Q: What does r2SCAN+rVV10 give for Mg23Ba6 (Fm-3m, No. 225)?
A: The incompressibility is 26 GPa.